Calculated properties

NH3 on Ir(111) (1.03 nm² cell) was studied in r²SCAN+rVV10//rev-vdW-DF2 (remark: at best metastable in rev-vdW-DF2), where its ΔE_ads per adsorbate (mean, 6.8 nm^-2, negative = exothermic) equals -0.82 eV.
Within rev-vdW-DF2, MgCp2 adsorbed on bare cubic TaN(100), distorted (coverage 0.65 per nm², intact) (remark: the same calculation in r2SCAN+rVV10 missed its lab check; partly dissociated, with a bond stretched by over 18%; the thin slab distorts; the surface is metastable, as it has a lower form) is found to have an adsorbate binding energy Eb (more negative = stronger binding) of -1.27 eV.
the CH2CCH2* → CH2C* + CH2* step on the Ni-terminated (100) facet of δ-Ni2Si, indexed with b < a < c was studied in RPBE//rev-vdW-DF2 (remark: not checked against measurements), where its reaction energy at infinite separation of the adsorbed species equals 0.47 eV.
Within HSE06, F on O's site in amorphous In2O3 (at an O site originally bonded to In at 2.07 Å, In at 2.08 Å, In at 2.14 Å, Fermi level at the conduction band minimum, against ½F2 and ½O2) (remark: a learned potential made the glass; not checked against measurements; one site in one model) is found to have a defect formation energy, q = +1 of -1.96 eV.
Within ωB97M-V/C-PCM//B3LYP-D4, the aqueous cleavage of the Si-N bond of Si(NH2)3-NHBH2 (a cluster model of SiBN) by acid hydrolysis with H3O⁺ (3 further explicit waters, etchant at 1 mol/L, associative path) (remark: this method missed its lab check; the change with temperature is unreliable; probably overstates the barrier, as another protonated group would leave first; ωB97M-V's Si-N barriers are far below those from measured etch rates) is found to have a lg(k/s⁻¹) per bond from Eyring theory at 80 °C and c(etchant) = 1 mol/L of -7.7 and a lg(k/s⁻¹) per bond from Eyring theory at 160 °C and c(etchant) = 1 mol/L of -3.9.
the unimolecular decomposition of InCl(NH3)(g) to In(NH3)(g) and Cl(g) was studied in CCSD(T)//ωB97X-D3(BJ) (remark: not checked against measurements), where its energy required to break the bond at T = 0 K equals 4.53 eV.
An ordered monolayer of the thiol C10H5F17S (R-SH → RS* + ½ H2, R = 1H,1H,2H,2H-perfluorodecyl) on bare Ag(111) (2.78 molecules per nm², 1 per cell) was studied in BEEF-vdW on rev-vdW-DF2 geometries (remark: not checked against measurements), where its substrate workfunction (WF) before SAM deposition equals 4.65 eV.
Within r²SCAN+rVV10, a C atom (in C2H8NSi; bonded to 2 H, N and C) of the adsorbed product of the step O-SiH2(NEt2)* → O-SiH2(NHEt)* + CH2=CH2 (earlier: SiH2(NEt2)2 binds at O-H and loses NEt2 as HNEt2) on α-cristobalite SiO2(101) with 4.9 single silanols per nm² (coverage 0.61 per nm²) (remark: the product may have lower forms) is found to have a shortest C–H bond length of 1.09 angstrom, a length of the longest carbon–hydrogen bond of 1.10 angstrom, a bond distance R(C–N) of 1.48 angstrom, a C–C bond length of 1.52 angstrom and a vertical distance above the highest heavy atom of the adsorbate-free surface of 2.4 angstrom.
Within ωB97M-V//PBE0-D3(BJ), the gas-phase reaction cod → cyclo[CH2CHCHCH2CHCHCHCH] + H2 (cod: 1,5-cyclooctadiene) (remark: not checked against measurements) is found to have a ΔH_rxn at 298 K of 110.1 kJ mol⁻¹.
Within r²SCAN-D4//PBE0-D3(BJ), the gas-phase reaction [Cu(iPr-amd)]2 → 2 Cu(iPr-amd) (iPr-amd: N,N'-diisopropylacetamidinato) (remark: not checked against measurements; the functionals disagree widely) is found to have a reaction enthalpy for dissociation at 298 K of 457.5 kJ mol⁻¹.
The reaction O-[C3H7Cl2Si]* + MoO2Cl2 → O-MoOCl2(O[C3H7Cl2Si])* at a full inhibitor layer of trichloro(propyl)silane (bound by Si(nPr)Cl3 + H* → SiC3H7Cl2* + HCl; 2.7 per nm²), less one molecule per cell, on amorphous Al2O3 with 7.2 OH/nm² (1.11 nm² cell, gas at 10 Pa) was studied in transition-state theory on r²SCAN+rVV10 (remark: not checked against measurements; from a constrained structure, not a true saddle; one patch of a glass that a learned potential made; the slab has a lower form; with estimated vibrations), where its base-10 logarithm of the Arrhenius A factor for reaction from the adsorbed precursor state in s⁻¹ at 400 °C equals 13.2 and its log k (base 10, k in s⁻¹) for the surface reaction from the adsorbed state at 400 °C equals 5.2.
Within LAK on r²SCAN geometries, an O atom (bonded to 4 Zn; 2.84 Å from the defect) at an O vacancy holding two H (charge +2; as one H on metal and a hydroxyl; the missing O was bonded to 1 In and 3 Zn; nearest metals Zn at 1.9 Å, Zn at 2.2 Å, In at 2.3 Å, Zn at 2.8 Å and Zn at 3.1 Å) in amorphous In-Zn-O with In:Zn = 1:5 (remark: such values missed their lab check; a learned potential made the glass) is found to have a ¹⁷O QCC (C_Q) of 1.79 MHz.
O hopping between interstitial positions in cubic W [Pm-3n, #223] (at the highest saddle for diffusion in three dimensions, O next to 5 W) was studied in r2SCAN, where its O Bader charge equals -1.26 e and its Bader atomic volume of oxygen equals 7.9 Å^3.
C on O's site in wurtzite ZnO [P63mc] (neutral, 2 unpaired electrons, 1e20 defects/cm³, averaged over directions) was studied in HSE06 (partly with r²SCAN force constants) + T-matrix and Boltzmann transport (remark: the same calculation in r2SCAN missed its lab check; leaves out scattering by the defect's spin or reorientation; the change in the bonds probably reaches beyond the atoms calculated; from a small supercell, whose images affect the defect strongly), where its lattice thermal conductivity suppression (1 − κL/κL,0) at 300 K equals 39 % and its defect contribution to the thermal resistivity at 300 K equals 12 m K/kW.
Within transition-state theory on PBE0-D3(BJ), the gas-phase reaction InI3 + H2S → InI2(SH) + HI (remark: not checked against measurements; the saddle lies below the separated products; the barrier from the reactants' complex may be much higher) is found to have a log10 of the pseudo-first-order rate constant in s⁻¹ at 100 Pa of co-reactant and 200 °C of 0.0, a log10 of the pseudo-first-order rate constant in s⁻¹ at 100 Pa of co-reactant and 300 °C of 0.5 and a log10 of the pseudo-first-order rate constant in s⁻¹ at 100 Pa of co-reactant and 400 °C of 0.8.
A substitutional I impurity at the C site in 4H-SiC (4H polytype, hexagonal (h) C site, charge +3) was studied in r2SCAN, where its on-site spring constant k_min of iodine in the most compliant direction equals 20.4 eV/Å², its on-site force constant of I along the intermediate principal axis equals 20.7 eV/Å² and its I self-force constant along the stiffest principal axis equals 20.7 eV/Å².
the reaction Mo((CH3)3CN)2(N(CH3)2)2* → Mo(CH3C(CH2)(CH3)N)((CH3)3CN)(N(CH3)2)2* + H* on Mo(110) precovered with 11.4 Si per nm² (1.75 nm² cell) was studied in harmonic transition-state theory on r²SCAN+rVV10//rev-vdW-DF2 (remark: the same calculation in rev-vdW-DF2 missed its lab check on clean surfaces' barriers; the surface itself rearranges; may be too fast, as any rise to the separated fragments isn't counted), where its decadic logarithm of the forward rate coefficient in s⁻¹ at 200 °C equals -0.9, its decadic logarithm of the forward rate coefficient in s⁻¹ at 300 °C equals 1.5 and its decadic logarithm of the forward rate coefficient in s⁻¹ at 400 °C equals 3.2.
Within transition-state theory on r²SCAN+rVV10, the reaction Ge-H* + HfCl4 → Ge-HfCl3* + HCl on Si0.5Ge0.5(100)-(2×1) slab with one H adsorbed on each atom of the surface dimers (1.22 nm² cell, gas at 10 Pa) (remark: this method missed its lab check on sticking probabilities; one random arrangement of the alloy; with estimated vibrations) is found to have a log10(r_net / s⁻¹) per site at 150 °C, competing reactions neglected of -11.4, a log10(r_net / s⁻¹) per site at 250 °C, competing reactions neglected of -9.1, a log10(r_net / s⁻¹) per site at 350 °C, competing reactions neglected of -7.5 and a log10(r_net / s⁻¹) per site at 450 °C, competing reactions neglected of -6.3.
tetragonal Zr5Te4 [I4/m, #87] (r2SCAN structure) was studied in PBEsol, where its ballistic conductance per unit area across the (001) plane equals 0.288 ×10¹⁵ S/m², its ballistic conductance per unit area across the (100) plane equals 0.301 ×10¹⁵ S/m², its ballistic conductance per unit area across the (110) plane equals 0.295 ×10¹⁵ S/m², its ballistic conductance per unit area across the (101) plane equals 0.286 ×10¹⁵ S/m² and its ballistic conductance per unit area across the (111) plane equals 0.285 ×10¹⁵ S/m².
the reactant complex of the gas-phase ligand exchange Ru(C2H5)Cp(CO)2 + AlCl3 → RuCpCl(CO)2 + Al(C2H5)Cl2 (singlet) was studied in ωB97M-V//ωB97X-D3(BJ) (remark: not checked against measurements), where its 298 K enthalpy referenced to the isolated reactants equals -59.4 kJ mol⁻¹.
An O atom (bonded to 1 Ti at 1.93 Å and 2 Hf at 2.13 to 2.25 Å; 3.1 Å from the defect's centre; 2.1 Å into the monoclinic HfO2(010) from the electrode's outer plane) at O on N's site (in the electrode's outer plane) in a stack of stack of HfO2 (monoclinic, (010) orientation) between TiN(001) electrodes with its oxygen content raised by 3.7 atoms/nm² was studied in r²SCAN ΔSCF (remark: atoms' shifts narrowly missed their lab check; one small model of the interface; the oxide's binding energies are probably too high), where its oxygen 1s photoelectron binding energy Eb below the Fermi level, calibrated to one experimental reference line equals 530.37 eV.
Within LAK ΔSCF on r²SCAN geometries, a Zn atom (neighbours O at 1.97, 2.00, 2.02 and 2.04 Å; nearest metal Ga at 3.03 Å) in a-InGaZnO (In:Ga:Zn = 2:2:1) (defect-free, quenched sample 5) (remark: not checked against measurements; a learned potential made the glass) is found to have a Zn 2p BE shift vs. mean Zn BE of the defect-free film of 0.12 eV.
the gas-phase dissociation SiOCl2⁻ → SiOCl⁻ + Cl was studied in ωB97M-V//ωB97X-D3(BJ) (remark: not checked against measurements), where its ΔE_diss(0 K) equals 2.88 eV.
Within HSE06, calcium- and zirconium-codoped wurtzite AlN, with 16.7% and 16.7% of cation sites occupied, respectively (stress-free, one quasi-random Al32Ca8Zr8N48 cell, single domain) (remark: not checked against measurements) is found to have a piezoelectric tensor component e33 of 1.62 C m⁻², a piezoelectric tensor component e31 of -0.81 C m⁻², a piezoelectric tensor component e15 of -0.31 C m⁻² and a piezoelectric modulus e31,f of a laterally clamped film of -1.66 C m⁻².